compound & space group & system & method & remark & computed energy band gap [eV] \\
\hline
In$_{3}$GaTe$_{2}$Se$_{2}$(1 0 0) surface & No. 5 & 8.1 Å thick film & GGA-PBEsol & doubtful: the cells may differ in a second way, such as a distortion that only some of them made, so their differences needn't come from the stated change & 0.37 \\